Calculated properties

[r2SCAN] Y2PtAg [Pmc21, orthorhombic]: small-sphere absorption in water over the 400–700 nm range = 24 μm²/μm³, small-sphere absorption in water over the 700–1350 nm range = 6.4 μm²/μm³
[r²SCAN+rVV10] In3Te2Se2 [C2/m, monoclinic]: worst-axis ρ_0λ = 60.0 ×10⁻¹⁶ Ω m²
[r²SCAN+rVV10] Ba2Sc2Si2O [I4/mmm, tetragonal]: shear modulus = 34.6 GPa, modulus of elasticity in tension = 82.8 GPa, Poisson's ratio (μ) = 0.19, ρ = 4.27 g/cm³, bulk modulus under hydrostatic loading = 40.8 GPa, elastic anisotropy (universal index) = 1.7
[r2SCAN] Co2Ni3Pt4 [C2/m, monoclinic]: net magnetization = 0.80 T, DOS spin polarization at E_F = -62 %